Calculated properties

crystal & space group & system & method & remark & result \\
\hline
tetragonal CuAl$_{5}$ & #123 & (101)-oriented surface, film thickness 13.6 Å & PBEsol+D3 & doubtful: it includes the strain energy of another functional's geometry & E$_{surf}$ 1.44 J m⁻² \\
monoclinic Sc$_{2}$C$_{3}$N$_{6}$ & #12 & neutral vacant nitrogen site (Va$_{N}$) (site 2 of 3), supercell of 33 atoms & HSE06 & - & theoretical largest energy gap near the Fermi level 2.676 eV; theoretical energy of the lowest unoccupied state relative to the highest occupied state 0.000 eV \\
CaLaSe2 & I41/amd & (001) surface, 8.9 Å film & r²SCAN & doubtful: the k-mesh, or the interpolation on it, may be too coarse & D(E) averaged from about 0.2 eV below to about 0.2 eV above E$_{F}$ 0.310 states/eV per atom \\
Ta9Zn2Pd25 & Immm & middle pair & HSE06 & doubtful: it includes the strain energy of another functional's geometry & energy of the pair relative to the two isolated defects 0.023 eV \\
rhombohedral ZrTiSnS$_{6}$ & #146 & two-dimensional (2D) nanosheet, 2-layer & r²SCAN+D3(BJ) & doubtful: the cells may differ in a second way, such as a distortion that only some of them made, so their differences needn't come from the stated change & theoretical bandgap 0.84 eV \\
tetragonal ZrTiAg & #129 & (001)-oriented surface, film thickness 9.3 Å & LDA & doubtful: it includes the strain energy of another functional's geometry & E$_{surf}$ 1.81 J m⁻² \\
ZnIn2SnSb4 & I-42m & - & HSE06 & - & theoretical bandgap 0.31 eV \\
GaBP2 & P-4m2 & - & MS2 & - & theoretical largest energy gap near the Fermi level 0.915 eV; theoretical energy of the lowest unoccupied state relative to the highest occupied state 0.915 eV \\
CaRu4Sn6 & I-42m & (001) surface, 4.9 Å film & LDA & - & vacuum work function 4.51 eV \\
tolovkite (IrSbS) & - & phosphorus substituting for sulfur (P$_{S}$), 1/8 substitution & r²SCAN+D3(BJ)-ATM & - & substitutional energy 0.89 eV \\
tetragonal TaCo$_{4}$Ga$_{3}$ & #139 & (100)-oriented surface, film thickness 4.1 Å & r²SCAN+rVV10 & - & E$_{surf}$ 2.18 J m⁻² \\
MgLa$_{2}$P$_{2}$ & - & film, in (100) orientation,, slab thickness of about 12 Å, indexed in the ordered cell, La atoms nearest the surface replaced with Sm & PBEsol & - & magnetization M 0.80 Bohr magnetons per atom \\
monoclinic Cs$_{3}$KAg$_{2}$Sb$_{2}$ & #6 & neutral antisite antimony on the silver sublattice (Sb$_{Ag}$), supercell size: 32 atoms, reference: pure elements & r²SCAN & - & defect formation energy 0.20 eV \\
VPd6CuAu & Cm & - & SevenNet-l3i5 (machine-learned potential) & - & bulk modulus B 162 GPa \\
TiMnFe2Ir2Al2 & P-4m2 & neutral Fe-on-Al antisite (site 2 of 2), 32-atom cell, from the pure elements & r²SCAN & doubtful & defect formation energy 1.00 eV \\
tetragonal ScRhAu$_{2}$ & #139 & - & SevenNet-0 (machine-learned potential) & doubtful: it relaxed to a cell whose proportions differ from the given one's by over 8% & elastic stiffness c44 23.38 GPa; ν (Hill average) 0.422; isotropic aggregate V$_{P}$ 3.513 km/s; S-wave velocity of the polycrystalline material 1.287 km/s; θ$_{D}$ from elastic constants 169.0 K \\
orthorhombic V$_{9}$Cu & #65 & (010)-oriented surface, film thickness 7.9 Å & r²SCAN & - & D(E) averaged from about 0.2 eV below to about 0.2 eV above E$_{F}$ 1.213 states/eV per atom \\
rhombohedral CaY$_{2}$ZrO$_{6}$ & #146 & - & RS-DDH & - & theoretical largest energy gap near the Fermi level 7.030 eV; theoretical energy of the lowest unoccupied state relative to the highest occupied state 7.030 eV \\
tetragonal ScFeAl$_{2}$ & #123 & (110)-oriented surface, film thickness 4.1 Å & r²SCAN & - & theoretical bandgap 0.00 eV \\
Ta2Nb2As5P3 & Cm & neutral As-on-P antisite (next to 3 As, 2 Nb and 1 Ta), 36-atom cell & r²SCAN & - & average nearest-neighbor outward relaxation at the defect site 0.035 Å; largest displacement of a host atom 0.101 Å \\
CaCrF6 & R-3 & - & PBEsol & - & D(E) averaged from about 0.4 eV below to about 0.4 eV above E$_{F}$ 0.513 states/eV per atom; spin polarization around the Fermi energy 100 %; maximum spin magnetic moment on a single atom 1.688 μB \\
tetragonal Rb$_{2}$PtBr$_{2}$I$_{4}$ & #139 & chlorine substituting for bromine (Cl$_{Br}$), 1/8 substitution & SevenNet-0 (machine-learned potential) & - & substitutional energy -0.25 eV \\
La$_{3}$RhAu & - & film, in (110) orientation,, slab thickness of about 12 Å, indexed in the ordered cell, La atoms nearest the surface replaced with Y & PBEsol & - & vacuum work function 3.10 eV \\
GeSi5 & P2 & C substituting for Ge, 1 in 8 & PBEsol & - & substitutional energy 1.14 eV \\
tetragonal Ti$_{2}$NbZn & #123 & tantalum substituting for niobium (Ta$_{Nb}$), 1/8 substitution & r²SCAN+SOC & doubtful: it includes the strain energy of another functional's geometry & substitutional energy 0.16 eV \\
tetragonal FeCo$_{3}$ & #139 & - & MEAM (force field) & - & elastic stiffness c44 120.1 GPa; ν (Hill average) 0.331; isotropic aggregate V$_{P}$ 6.127 km/s; S-wave velocity of the polycrystalline material 3.081 km/s; θ$_{D}$ from elastic constants 458.0 K \\
Pb4SSe3 & Pmm2 & In substituting for Pb (site 3 of 3), 25% In & HSE06 & - & theoretical energy of the lowest unoccupied state relative to the highest occupied state 0.000 eV \\
TiIrGe & P-6m2 & - & r²SCAN+SOC & - & D(E) averaged from about 0.4 eV below to about 0.4 eV above E$_{F}$ 0.611 states/eV per atom \\
hexagonal NbMoSi & #189 & (10-10)-oriented surface, film thickness 17.9 Å & HSE06 & - & vacuum work function 4.29 eV \\
trigonal Nb$_{2}$V$_{2}$CN$_{3}$ & #156 & neutral interstitial nitrogen (N$_{i}$), supercell size: 32 atoms, reference: pure elements & r²SCAN & - & defect formation energy 3.80 eV \\
monoclinic CaAgO$_{2}$ & #12 & - & r²SCAN & - & average distance from Ca to its 6 nearest neighbors 2.399 Å \\
Hf$_{2}$TiTe$_{6}$ & - & neutral vacant tellurium site (Va$_{Te}$) (next to 3 Hf) in a sheet, supercell size: 27 atoms, reference: pure elements & r²SCAN & - & defect formation energy 2.71 eV \\